Calculated properties

HfB2 (hafnium diboride) (P6/mmm, no. 191), AlB2-type phase, stretched in the [0001] direction under uniaxial stress conditions | r2SCAN | Hf-B bond length (most elongated bond of this type) under a tensile strain of 0%: 2.512 Å | Hf-B bond length (most elongated bond of this type) under a tensile strain of 1%: 2.522 Å | Hf-B bond length (most elongated bond of this type) under a tensile strain of 2.5%: 2.537 Å | Hf-B bond length (most elongated bond of this type) under a tensile strain of 5%: 2.563 Å | Hf-B bond length (most elongated bond of this type) under a tensile strain of 7.5%: 2.590 Å | Hf-B bond length (most elongated bond of this type) under a tensile strain of 10%: 2.618 Å